When B20 PdGa(100) is calculated with DFT-r2SCAN, the work function is 4.46 eV.